Relaxed structures from a DFT study of the ligand transfer F* + SiCl2(CH3)2 → Cl* + SiFCl(CH3)2, which hands Cl to the added Zn atom (originally bonded to 5 F) on ZnF2(110) with one added ZnF2 unit

They can include metastable forms and reference structures, such as a clean host or a free molecule. Learned potentials proposed many of the starting structures, and made any amorphous part.

A slab (C2Cl2F98H6SiZn49), relaxed in r2SCAN+rVV10 with the first 40 atoms held:
158
Lattice="13.2354 0 0 6.6177 12.4841 0 0 0 27.5" pbc="T T F"
F 0.038 0 6
F 6.654 0 6
F 6.655 3.121 6
F 13.273 3.121 6
F 6.655 6.242 6
F 13.272 6.242 6
F 6.656 9.364 6
F 13.272 9.363 6
F 4.474 1.561 6.997
F 11.092 1.561 6.997
F 4.474 4.682 6.997
F 11.091 4.682 6.997
F 4.474 7.803 6.997
F 11.091 7.803 6.997
F 11.091 10.924 6.997
F 17.709 10.924 6.997
Zn 6.56 1.561 7.133
Zn 13.178 1.561 7.133
Zn 6.56 4.682 7.133
Zn 13.178 4.682 7.133
Zn 6.56 7.803 7.133
Zn 13.178 7.803 7.133
Zn 6.56 10.924 7.133
Zn 13.178 10.924 7.133
F 2.024 1.561 7.246
F 8.642 1.561 7.245
F 8.642 4.682 7.246
F 15.259 4.682 7.246
F 8.642 7.803 7.246
F 15.259 7.803 7.245
F 8.642 10.924 7.246
F 15.259 10.924 7.246
Zn 3.267 0 7.311
Zn 9.885 0 7.311
Zn 3.267 3.121 7.311
Zn 9.884 3.121 7.311
Zn 9.884 6.242 7.311
Zn 16.502 6.242 7.311
Zn 9.884 9.363 7.311
Zn 16.502 9.363 7.311
F 13.08 6.254 8.545
F 13.08 9.352 8.545
F 13.079 0.001 8.558
F 6.462 3.121 8.558
F 13.08 3.128 8.559
F 6.463 6.246 8.562
F 6.463 9.361 8.561
F 13.08 12.479 8.559
F 10.022 0.003 9.261
F 3.404 3.122 9.261
F 10.022 3.14 9.262
F 3.378 6.248 9.266
F 10.029 6.27 9.286
F 10.03 9.332 9.285
F 16.613 9.359 9.266
F 10.023 12.469 9.261
F 1.318 1.563 10.428
F 7.936 1.56 10.427
F 14.56 4.677 10.419
F 7.932 10.922 10.45
F 14.561 10.931 10.416
Zn 3.307 1.564 10.54
Zn 9.925 1.561 10.542
F 7.932 4.685 10.45
Zn 13.227 6.221 10.512
F 7.938 7.804 10.497
F 14.546 7.803 10.502
Zn 13.228 9.387 10.51
Zn 0 -0.001 10.562
Zn 6.617 0.012 10.567
Zn 6.618 3.124 10.562
Zn 13.235 3.112 10.567
Zn 3.309 4.681 10.555
Zn 9.923 4.697 10.583
Zn 6.616 6.243 10.563
Zn 16.545 7.804 10.557
Zn 6.616 9.364 10.564
Zn 9.924 10.909 10.573
Zn 16.544 10.928 10.554
F 5.293 1.563 10.672
F 11.911 1.56 10.672
F 5.286 4.677 10.654
F 11.924 4.676 10.668
F 5.287 7.804 10.656
Zn 9.93 7.799 10.67
F 11.949 7.804 10.735
F 11.923 10.932 10.666
F 18.522 10.93 10.654
F 3.196 0.029 11.822
F 9.818 3.092 11.828
F 3.203 3.133 11.858
F 9.854 6.204 11.907
F 16.469 6.244 11.861
F 9.852 9.402 11.897
F 16.468 9.366 11.86
F 16.443 12.475 11.859
F 13.476 6.139 12.533
F 13.479 9.469 12.527
F 0.117 0.015 12.564
F 6.804 0.021 12.571
F 6.732 3.106 12.562
F 13.421 3.102 12.571
F 6.66 6.216 12.56
F 6.66 9.392 12.564
F 11.337 7.803 13.633
Zn 13.385 7.805 13.602
F 11.265 11.005 13.738
Zn 3.363 0.033 13.77
Zn 3.309 3.14 13.81
Zn 9.98 3.092 13.78
F 11.263 4.604 13.751
Zn 3.392 6.24 13.805
Zn 16.621 9.37 13.804
Zn 16.55 12.469 13.811
F 11.207 1.538 13.898
F 4.588 1.585 13.89
F 4.573 4.663 13.935
Zn 9.942 6.208 13.931
F 8.719 7.805 13.852
Zn 9.949 9.396 13.907
F 17.811 10.942 13.945
Zn 6.665 1.549 13.998
Zn 13.283 1.574 13.999
F 8.735 4.584 14.04
Zn 6.683 4.663 13.995
Zn 13.255 4.689 14.009
F 4.593 7.808 13.976
Zn 6.706 7.804 13.977
F 15.369 7.804 14.045
Zn 6.686 10.943 13.996
Zn 13.257 10.92 14.005
F 8.742 11.023 14.046
F 8.748 1.53 14.134
F 2.132 1.591 14.135
F 15.339 4.742 14.16
F 15.339 10.871 14.16
F 13.198 0.019 15.142
F 6.571 3.102 15.139
F 6.625 6.238 15.121
F 13.12 6.441 15.114
F 13.118 9.171 15.103
F 6.655 9.371 15.131
F 13.222 3.153 15.154
F 13.202 12.452 15.156
F 10.418 6.392 15.783
F 10.428 9.234 15.765
Zn 11.742 7.793 15.907
H 8.738 8.147 17.086
H 10.51 10.817 17.497
C 8.844 7.915 18.145
Cl 12.102 7.96 18.223
H 8.974 6.839 18.257
C 10.384 10.645 18.566
H 7.926 8.208 18.662
Si 10.243 8.841 18.888
H 9.471 11.145 18.899
H 11.229 11.074 19.105
Cl 10.326 8.485 20.905

A slab (C2Cl2F98H6SiZn49), relaxed in r2SCAN+rVV10 with the first 40 atoms held:
158
Lattice="13.2354 0 0 6.6177 12.4841 0 0 0 27.5" pbc="T T F"
F 0.038 0 6
F 6.654 0 6
F 6.655 3.121 6
F 13.273 3.121 6
F 6.655 6.242 6
F 13.272 6.242 6
F 6.656 9.364 6
F 13.272 9.363 6
F 4.474 1.561 6.997
F 11.092 1.561 6.997
F 4.474 4.682 6.997
F 11.091 4.682 6.997
F 4.474 7.803 6.997
F 11.091 7.803 6.997
F 11.091 10.924 6.997
F 17.709 10.924 6.997
Zn 6.56 1.561 7.133
Zn 13.178 1.561 7.133
Zn 6.56 4.682 7.133
Zn 13.178 4.682 7.133
Zn 6.56 7.803 7.133
Zn 13.178 7.803 7.133
Zn 6.56 10.924 7.133
Zn 13.178 10.924 7.133
F 2.024 1.561 7.246
F 8.642 1.561 7.245
F 8.642 4.682 7.246
F 15.259 4.682 7.246
F 8.642 7.803 7.246
F 15.259 7.803 7.245
F 8.642 10.924 7.246
F 15.259 10.924 7.246
Zn 3.267 0 7.311
Zn 9.885 0 7.311
Zn 3.267 3.121 7.311
Zn 9.884 3.121 7.311
Zn 9.884 6.242 7.311
Zn 16.502 6.242 7.311
Zn 9.884 9.363 7.311
Zn 16.502 9.363 7.311
F 13.078 6.253 8.543
F 13.079 9.352 8.546
F 13.078 0.002 8.557
F 6.462 3.121 8.558
F 13.078 3.127 8.557
F 6.463 6.245 8.561
F 6.464 9.361 8.562
F 13.08 12.479 8.559
F 10.019 0.001 9.261
F 3.402 3.118 9.262
F 10.021 3.14 9.261
F 3.376 6.247 9.266
F 10.029 6.276 9.286
F 10.027 9.335 9.288
F 16.612 9.358 9.266
F 10.02 12.464 9.263
F 1.316 1.562 10.428
F 7.934 1.561 10.428
F 14.558 4.674 10.415
F 14.558 10.93 10.42
Zn 3.305 1.559 10.542
Zn 9.923 1.56 10.539
F 7.931 4.684 10.45
Zn 13.227 6.221 10.507
F 7.938 7.801 10.495
F 14.545 7.804 10.499
Zn 13.226 9.386 10.513
F 7.932 10.923 10.451
Zn 6.616 0.011 10.568
Zn 6.616 3.123 10.563
Zn 13.233 3.11 10.563
Zn 3.307 4.678 10.553
Zn 9.922 4.701 10.573
Zn 6.615 6.242 10.564
Zn 16.544 7.802 10.557
Zn 6.616 9.363 10.562
Zn 9.922 10.907 10.587
Zn 16.543 10.926 10.555
Zn 6.616 12.482 10.56
F 5.292 1.562 10.672
F 11.909 1.56 10.671
F 5.285 4.676 10.653
F 11.922 4.675 10.668
F 5.286 7.801 10.653
Zn 9.929 7.808 10.677
F 11.947 7.804 10.735
F 11.923 10.931 10.67
F 18.52 10.93 10.652
F 3.2 0.03 11.831
F 9.817 3.096 11.823
F 3.203 3.13 11.857
F 9.857 6.203 11.903
F 16.462 6.239 11.858
F 9.854 9.403 11.914
F 16.463 9.363 11.859
F 16.437 12.478 11.856
F 13.476 6.139 12.521
F 13.472 9.463 12.535
F 0.115 0.018 12.561
F 6.798 0.02 12.573
F 6.732 3.105 12.565
F 13.415 3.102 12.57
F 6.663 6.213 12.561
F 6.664 9.389 12.554
F 11.333 7.804 13.642
Zn 13.381 7.798 13.606
Zn 3.358 0.027 13.784
Zn 3.311 3.135 13.809
Zn 9.971 3.091 13.77
F 11.259 4.601 13.767
Zn 3.386 6.236 13.802
Zn 16.623 9.366 13.804
F 11.26 11.001 13.756
Zn 16.54 12.467 13.808
F 11.201 1.541 13.895
F 4.586 1.582 13.902
F 4.572 4.659 13.938
Zn 9.943 6.216 13.918
F 8.714 7.805 13.853
Zn 9.939 9.398 13.945
F 17.802 10.947 13.922
Zn 6.662 1.547 14.001
Zn 13.278 1.572 13.996
F 8.737 4.589 14.047
Zn 6.681 4.663 13.993
Zn 13.26 4.683 13.988
F 4.589 7.798 13.959
Zn 6.702 7.801 13.981
F 15.365 7.8 14.048
Zn 6.677 10.945 13.987
Zn 13.253 10.916 14.01
F 8.731 11.021 14.047
F 8.744 1.531 14.134
F 2.125 1.591 14.133
F 15.338 4.734 14.157
F 15.336 10.865 14.162
F 13.181 0.021 15.136
F 6.584 3.103 15.144
F 6.628 6.233 15.124
F 13.107 6.417 15.093
F 13.121 9.164 15.115
F 6.59 9.374 15.108
F 13.215 3.155 15.155
F 13.219 12.452 15.155
F 10.415 6.393 15.779
F 10.427 9.22 15.798
Zn 11.738 7.82 15.918
H 11.511 4.564 16.772
H 9.126 6.63 17.741
C 11.727 4.41 17.829
H 12.793 4.217 17.944
H 11.182 3.529 18.176
Cl 12.377 7.552 18.164
Si 11.193 5.868 18.81
C 9.432 6.385 18.759
H 8.81 5.562 19.12
H 9.268 7.246 19.407
Cl 11.798 5.654 20.756

A slab (C2Cl2F98H6SiZn49), relaxed in r2SCAN+rVV10 with the first 40 atoms held:
158
Lattice="13.2354 0 0 6.6177 12.4841 0 0 0 27.5" pbc="T T F"
F 0.038 0 6
F 6.654 0 6
F 6.655 3.121 6
F 13.273 3.121 6
F 6.655 6.242 6
F 13.272 6.242 6
F 6.656 9.364 6
F 13.272 9.363 6
F 4.474 1.561 6.997
F 11.092 1.561 6.997
F 4.474 4.682 6.997
F 11.091 4.682 6.997
F 4.474 7.803 6.997
F 11.091 7.803 6.997
F 11.091 10.924 6.997
F 17.709 10.924 6.997
Zn 6.56 1.561 7.133
Zn 13.178 1.561 7.133
Zn 6.56 4.682 7.133
Zn 13.178 4.682 7.133
Zn 6.56 7.803 7.133
Zn 13.178 7.803 7.133
Zn 6.56 10.924 7.133
Zn 13.178 10.924 7.133
F 2.024 1.561 7.246
F 8.642 1.561 7.245
F 8.642 4.682 7.246
F 15.259 4.682 7.246
F 8.642 7.803 7.246
F 15.259 7.803 7.245
F 8.642 10.924 7.246
F 15.259 10.924 7.246
Zn 3.267 0 7.311
Zn 9.885 0 7.311
Zn 3.267 3.121 7.311
Zn 9.884 3.121 7.311
Zn 9.884 6.242 7.311
Zn 16.502 6.242 7.311
Zn 9.884 9.363 7.311
Zn 16.502 9.363 7.311
F 13.077 6.254 8.543
F 13.074 9.353 8.54
F 13.079 0 8.558
F 6.46 3.121 8.557
F 13.078 3.126 8.558
F 6.464 6.246 8.563
F 6.462 9.361 8.562
F 13.076 12.479 8.554
F 10.023 0.004 9.26
F 3.406 3.117 9.261
F 10.023 3.145 9.263
F 3.381 6.246 9.265
F 10.027 6.276 9.29
F 10.03 9.331 9.291
F 16.615 9.359 9.265
F 10.023 12.461 9.263
F 1.319 1.56 10.424
F 7.934 1.561 10.421
F 7.932 4.684 10.449
F 14.561 4.673 10.411
F 14.559 10.933 10.411
Zn 3.306 1.557 10.539
Zn 9.924 1.567 10.536
Zn 13.229 6.218 10.507
F 7.94 7.806 10.498
F 14.547 7.803 10.489
Zn 13.226 9.384 10.5
F 7.934 10.92 10.451
Zn 6.616 0.013 10.554
Zn 6.617 3.126 10.561
Zn 13.234 3.11 10.564
Zn 3.309 4.677 10.554
Zn 9.923 4.705 10.587
Zn 6.619 6.244 10.565
Zn 16.545 7.802 10.555
Zn 6.616 9.363 10.564
Zn 9.924 10.901 10.586
Zn 16.544 10.927 10.55
Zn 6.618 12.481 10.561
F 5.293 1.563 10.671
F 11.911 1.559 10.674
F 5.287 4.678 10.658
F 11.923 4.675 10.669
F 5.287 7.803 10.658
Zn 9.93 7.804 10.688
F 11.949 7.801 10.737
F 11.925 10.932 10.671
F 18.521 10.93 10.658
F 3.202 0.025 11.829
F 9.812 3.095 11.828
F 3.205 3.126 11.856
F 9.85 6.206 11.919
F 16.458 6.241 11.857
F 9.864 9.403 11.924
F 16.463 9.366 11.856
F 16.432 12.479 11.85
F 13.484 6.14 12.521
F 13.476 9.463 12.512
F 0.129 0.014 12.561
F 6.8 0.027 12.562
F 6.736 3.104 12.563
F 13.423 3.101 12.567
F 6.675 6.217 12.56
F 6.671 9.39 12.562
F 11.335 7.796 13.648
Zn 13.377 7.802 13.592
F 11.264 4.608 13.742
Zn 3.347 0.027 13.778
Zn 3.315 3.134 13.807
Zn 9.981 3.099 13.779
Zn 3.383 6.237 13.8
Zn 16.64 9.37 13.799
F 11.264 11.011 13.774
Zn 16.55 12.476 13.797
F 11.207 1.543 13.882
F 4.59 1.573 13.903
F 4.572 4.658 13.921
F 8.721 7.807 13.884
F 17.807 10.954 13.928
Zn 6.667 1.555 13.994
Zn 13.282 1.574 13.995
Zn 6.682 4.664 13.995
Zn 13.258 4.686 14.001
Zn 9.943 6.209 13.953
F 4.588 7.796 13.954
Zn 6.706 7.803 13.987
Zn 9.959 9.389 13.958
Zn 6.686 10.942 13.993
Zn 13.263 10.933 13.953
F 8.751 1.534 14.139
F 2.131 1.592 14.135
F 8.736 4.586 14.054
F 15.366 7.814 14.051
F 15.342 10.871 14.14
F 8.741 11.007 14.066
F 15.341 4.736 14.16
F 13.186 0.021 15.135
F 6.568 3.1 15.141
F 13.216 3.153 15.149
F 6.599 6.233 15.117
F 13.137 6.435 15.091
F 13.117 9.196 15.076
F 6.578 9.374 15.119
F 13.256 12.447 15.148
F 10.453 6.358 15.806
F 10.475 9.21 15.811
Zn 11.745 7.765 15.942
H 15.041 9.301 16.289
H 11.977 10.738 16.85
C 15.265 9.607 17.311
H 15.749 10.586 17.295
H 12.907 11.952 17.738
H 15.948 8.891 17.77
C 12.437 10.969 17.812
Cl 12.739 7.792 18.082
Si 13.691 9.711 18.266
H 11.655 11.003 18.571
Cl 14.124 9.813 20.262

A slab (ClF97Zn49), relaxed in r2SCAN+rVV10 with the first 40 atoms held:
147
Lattice="13.2354 0 0 6.6177 12.4841 0 0 0 27.5" pbc="T T F"
F 0.038 0 6
F 6.654 0 6
F 6.655 3.121 6
F 13.273 3.121 6
F 6.655 6.242 6
F 13.272 6.242 6
F 6.656 9.364 6
F 13.272 9.363 6
F 4.474 1.561 6.997
F 11.092 1.561 6.997
F 4.474 4.682 6.997
F 11.091 4.682 6.997
F 4.474 7.803 6.997
F 11.091 7.803 6.997
F 11.091 10.924 6.997
F 17.709 10.924 6.997
Zn 6.56 1.561 7.133
Zn 13.178 1.561 7.133
Zn 6.56 4.682 7.133
Zn 13.178 4.682 7.133
Zn 6.56 7.803 7.133
Zn 13.178 7.803 7.133
Zn 6.56 10.924 7.133
Zn 13.178 10.924 7.133
F 2.024 1.561 7.246
F 8.642 1.561 7.245
F 8.642 4.682 7.246
F 15.259 4.682 7.246
F 8.642 7.803 7.246
F 15.259 7.803 7.245
F 8.642 10.924 7.246
F 15.259 10.924 7.246
Zn 3.267 0 7.311
Zn 9.885 0 7.311
Zn 3.267 3.121 7.311
Zn 9.884 3.121 7.311
Zn 9.884 6.242 7.311
Zn 16.502 6.242 7.311
Zn 9.884 9.363 7.311
Zn 16.502 9.363 7.311
F 13.086 6.25 8.546
F 13.083 9.357 8.544
F 13.079 0.003 8.561
F 6.454 3.116 8.555
F 13.076 3.126 8.565
F 6.459 6.245 8.557
F 6.458 9.364 8.56
F 13.078 12.481 8.556
F 10.02 0.006 9.267
F 3.404 3.116 9.266
F 10.033 3.11 9.259
F 3.381 6.245 9.268
F 10.043 6.282 9.264
F 10.035 9.356 9.287
F 16.615 9.357 9.267
F 10.017 12.464 9.272
F 1.318 1.563 10.442
F 7.941 1.567 10.435
F 7.929 4.673 10.404
F 14.56 4.673 10.423
F 7.937 10.921 10.448
F 14.56 10.935 10.422
Zn 9.921 4.683 10.507
Zn 13.237 6.219 10.52
F 7.944 7.812 10.459
F 14.547 7.798 10.498
Zn 13.232 9.383 10.51
Zn 6.616 0.013 10.552
Zn 3.304 1.554 10.553
Zn 9.926 1.558 10.572
Zn 6.611 3.124 10.558
Zn 13.233 3.114 10.577
Zn 3.311 4.676 10.56
Zn 6.627 6.245 10.555
Zn 9.936 7.835 10.644
Zn 16.548 7.8 10.564
Zn 6.619 9.363 10.564
Zn 9.922 10.905 10.614
Zn 16.547 10.927 10.556
Zn 6.62 12.481 10.564
F 5.292 1.566 10.674
F 11.912 1.558 10.688
F 5.291 4.683 10.665
F 11.917 4.683 10.672
F 5.293 7.801 10.663
F 11.947 7.798 10.701
F 11.922 10.93 10.677
F 18.526 10.927 10.664
F 9.839 3.132 11.843
F 9.779 6.192 11.804
F 3.215 0.019 11.859
F 3.201 3.125 11.864
F 16.462 6.237 11.861
F 9.841 9.392 11.942
F 16.46 9.367 11.857
F 16.447 12.478 11.866
F 13.449 9.454 12.521
F 0.151 0.003 12.561
F 6.787 0.037 12.552
F 6.764 3.127 12.559
F 13.387 3.126 12.582
F 13.47 6.128 12.55
F 6.725 6.229 12.55
F 6.715 9.37 12.561
F 11.296 7.718 13.46
Zn 13.316 7.802 13.637
Zn 9.976 0.002 13.821
Zn 3.314 3.128 13.819
Zn 9.958 3.124 13.796
Zn 3.375 6.245 13.813
Zn 9.983 6.241 13.751
Zn 16.608 9.37 13.808
F 11.277 10.958 13.842
Zn 9.977 12.48 13.814
F 4.589 1.566 13.903
F 11.211 1.582 13.888
F 4.568 4.659 13.895
F 11.229 4.69 13.898
F 4.578 7.811 13.941
F 17.827 10.939 13.915
Zn 6.668 1.572 14.002
Zn 13.29 1.59 13.995
Zn 6.676 4.684 13.983
F 8.759 7.74 13.997
Zn 6.701 7.808 13.986
F 15.338 7.799 14.031
Zn 10.045 9.324 14.01
Zn 6.714 10.937 13.997
Zn 13.3 10.968 13.951
F 8.76 1.549 14.114
F 2.135 1.576 14.127
F 8.767 4.674 14.097
Zn 13.273 4.728 14.063
F 8.793 10.94 14.126
F 15.362 10.901 14.128
F 15.342 4.739 14.184
F 13.2 0.027 15.115
F 6.602 3.131 15.126
F 6.56 6.242 15.107
F 12.977 6.484 15.121
F 13.212 9.258 15.071
F 6.621 9.37 15.114
F 13.24 12.477 15.134
F 13.21 3.166 15.152
F 10.621 8.73 15.78
Zn 12.288 8.119 16.45
Cl 13.074 7.66 18.331

A slab (C2Cl2F98H6SiZn49), relaxed in r2SCAN+rVV10 with the first 40 atoms held:
158
Lattice="13.2354 0 0 6.6177 12.4841 0 0 0 27.5" pbc="T T F"
F 0.038 0 6
F 6.654 0 6
F 6.655 3.121 6
F 13.273 3.121 6
F 6.655 6.242 6
F 13.272 6.242 6
F 6.656 9.364 6
F 13.272 9.363 6
F 4.474 1.561 6.997
F 11.092 1.561 6.997
F 4.474 4.682 6.997
F 11.091 4.682 6.997
F 4.474 7.803 6.997
F 11.091 7.803 6.997
F 11.091 10.924 6.997
F 17.709 10.924 6.997
Zn 6.56 1.561 7.133
Zn 13.178 1.561 7.133
Zn 6.56 4.682 7.133
Zn 13.178 4.682 7.133
Zn 6.56 7.803 7.133
Zn 13.178 7.803 7.133
Zn 6.56 10.924 7.133
Zn 13.178 10.924 7.133
F 2.024 1.561 7.246
F 8.642 1.561 7.245
F 8.642 4.682 7.246
F 15.259 4.682 7.246
F 8.642 7.803 7.246
F 15.259 7.803 7.245
F 8.642 10.924 7.246
F 15.259 10.924 7.246
Zn 3.267 0 7.311
Zn 9.885 0 7.311
Zn 3.267 3.121 7.311
Zn 9.884 3.121 7.311
Zn 9.884 6.242 7.311
Zn 16.502 6.242 7.311
Zn 9.884 9.363 7.311
Zn 16.502 9.363 7.311
F 13.087 6.252 8.547
F 13.083 9.354 8.547
F 13.078 0.004 8.558
F 6.452 3.117 8.553
F 13.075 3.128 8.562
F 6.457 6.247 8.553
F 6.456 9.363 8.554
F 13.079 12.48 8.557
F 3.402 3.135 9.266
F 10.035 3.108 9.256
F 3.369 6.261 9.285
F 10.044 6.282 9.262
F 16.608 9.333 9.279
F 10.035 9.359 9.286
F 10.018 12.465 9.269
F 16.637 12.479 9.264
F 1.316 1.563 10.434
F 7.938 1.57 10.432
F 7.932 4.668 10.395
F 14.554 4.672 10.434
F 7.94 10.927 10.439
F 14.555 10.935 10.428
Zn 3.305 1.559 10.534
Zn 9.92 4.681 10.502
Zn 6.625 6.242 10.541
Zn 13.235 6.219 10.516
F 7.946 7.811 10.453
F 14.542 7.8 10.543
Zn 6.617 9.367 10.544
Zn 13.232 9.386 10.511
Zn 0.002 -0.001 10.56
Zn 6.617 0.014 10.555
Zn 9.925 1.556 10.557
Zn 6.608 3.124 10.556
Zn 13.232 3.113 10.57
Zn 3.309 4.696 10.583
Zn 9.936 7.836 10.634
Zn 16.549 7.792 10.638
Zn 9.922 10.909 10.61
Zn 16.547 10.912 10.556
F 5.293 1.565 10.67
F 11.91 1.557 10.683
F 5.294 4.683 10.665
F 11.914 4.68 10.665
F 5.3 7.799 10.677
F 11.944 7.801 10.706
F 11.919 10.935 10.671
F 18.531 10.931 10.659
F 9.815 0.003 11.846
F 3.201 3.11 11.848
F 9.838 3.132 11.839
F 9.787 6.194 11.799
F 3.216 0.022 11.854
F 16.467 6.214 11.92
F 9.848 9.391 11.941
F 16.468 9.392 11.881
F 13.424 6.113 12.548
F 6.769 6.204 12.533
F 6.758 9.391 12.535
F 13.402 9.477 12.531
F 0.161 0.017 12.562
F 6.777 0.044 12.562
F 6.764 3.119 12.562
F 13.366 3.11 12.58
F 11.299 7.713 13.494
Zn 13.332 7.803 13.607
Zn 9.971 6.238 13.74
Zn 9.962 0.01 13.793
Zn 3.311 3.116 13.796
Zn 9.952 3.126 13.788
F 4.625 7.797 13.781
Zn 9.975 12.477 13.803
F 4.588 1.558 13.913
F 11.206 1.584 13.893
F 4.574 4.63 13.889
F 11.222 4.692 13.911
Zn 3.377 6.246 13.933
Zn 6.697 7.808 13.892
F 15.324 7.827 13.922
Zn 16.641 9.381 13.862
F 11.276 10.96 13.86
F 17.848 10.984 13.852
Zn 6.663 1.569 14.006
Zn 13.284 1.578 14.002
Zn 6.662 4.676 13.971
Zn 13.267 4.699 14.025
F 8.749 7.739 13.982
Zn 10.037 9.328 13.995
Zn 6.706 10.943 13.972
Zn 13.303 10.967 13.964
F 2.129 1.566 14.133
F 8.753 1.559 14.12
F 8.76 4.676 14.107
F 15.313 4.682 14.122
F 8.783 10.941 14.123
F 15.355 10.932 14.114
F 13.205 0.013 15.132
F 6.608 3.132 15.137
F 6.559 6.261 15.084
F 12.993 6.487 15.124
F 13.218 9.232 15.103
F 6.598 9.354 15.079
F 13.189 3.159 15.159
F 13.236 12.476 15.152
F 10.572 8.753 15.779
F 16.925 9.223 15.988
Zn 12.238 8.029 16.363
Cl 16.466 6.365 16.47
H 6.258 7.484 16.864
Si 17.178 8.197 17.234
C 5.717 8.039 17.628
H 6.169 9.029 17.724
H 15.036 8.827 18.265
Cl 12.688 7.512 18.361
H 5.815 7.513 18.581
C 16.075 8.743 18.585
H 16.417 9.714 18.951
H 16.106 8.037 19.417
